compound & case & functional & remark & result \\
\hline
Sc substituting for Al at the coincidence interface of Al3Sc(111) with two sheets of graphene & 3:16 surface-cell matching with a 30° twist, graphene strained in plane by 1.8% and 1.8%, one antisite per 0.87 nm² & RPBE+D4 & the same calculation in r2SCAN missed its lab check; an idealized interface, with no sites tried inside the graphene & per-antisite change in the ideal work of separation (Rice–Wang), Al$_3$Sc fracture surface, negative if embrittling 0.21 eV \\
substitutional Ni on Si sites at the Σ11 (113)[1$\bar{1}$0] symmetric tilt grain boundary of fluorite-type NiSi$_2$ & 1 antisite/0.72 nm² & DFT (PBEsol) & not checked against measurements & Rice-Wang change in work of separation per antisite atom, with the antisite atom left at its as-cleaved site (negative = embrittling) 1.19 eV \\
Si occupying W sites at the coincidence-lattice interface of tetragonal WSi$_2$(110) against N-terminated TiN(111) & antisite areal density 1/0.71 nm⁻², 4:9 coincidence-site supercell, twisted by 0.2°, with 1.2% and 0.4% strain on TiN & DFT (PBEsol) & the same calculation in r2SCAN missed its lab check; an idealized interface, with no sites tried inside the TiN & per-antisite change in the ideal work of separation (Rice–Wang), TiN fracture surface, negative if embrittling -2.95 eV \\
Al_Ni substitutional defect at the coincidence-site interface of NiAl(110) and cubic (3C) SiC(111) with Si termination & antisite areal density 1/1.16 nm⁻², 10:14 coincidence-site supercell, twisted by 10.9°, with 1.4% and -0.6% strain on SiC & RPBE & the same calculation in r2SCAN missed its lab check; an idealized interface, with no sites tried inside the SiC; a lower, rearranged form isn't counted; a lower, rearranged form on a fracture surface isn't counted & per-antisite change in the ideal work of separation (Rice–Wang), NiAl fracture surface, negative if embrittling -0.43 eV \\
Ni substituting for Al at the Σ3 (112)[1-10] symmetric tilt grain boundary in CsCl-type NiAl & one antisite atom per 0.80 nm² & DFT (r2SCAN) & not checked against measurements & change in interfacial cohesion per antisite atom from the Rice-Wang thermodynamic model (negative = embrittling), antisite atom relaxed to its most stable site on either fracture surface 0.38 eV; change in the ideal work of separation per unit area, antisite at its energetically preferred site on either fracture surface 0.08 J/m^2; antisite free-surface segregation energy, preferred site on either fracture surface vs bulk NiAl substitutional site (negative if favourable) -0.06 eV \\
W_Si at the (211) twin boundary in C11b WSi$_2$ & 1 antisite/0.85 nm² & RPBE & not checked against measurements & Rice-Wang change in work of separation per antisite atom, with the antisite atom left at its as-cleaved site (negative = embrittling) 0.67 eV \\
Si substituting for Mo at the coincidence interface of tetragonal MoSi2(110) with TiN(001) & one antisite atom per 1.06 nm², matched at 6:12 surface cells, rotated by 1.7°, TiN strained by 2.7% and -3.8% & RPBE & the same calculation in r2SCAN missed its lab check; an idealized interface, with no sites tried inside the TiN & per-antisite change in the ideal work of separation (Rice–Wang), MoSi$_2$ fracture surface, negative if embrittling -0.98 eV \\
Ru substituting for Al at the Σ3 (111)[1$\bar{1}$0] symmetric tilt grain boundary in RuAl with the CsCl structure & 1 antisite/0.62 nm² & DFT (PBEsol) & not checked against measurements; the fracture surfaces are metastable & change in interfacial cohesion per antisite atom from the Rice-Wang thermodynamic model (negative = embrittling), antisite atom relaxed to its most stable site on either fracture surface 0.06 eV \\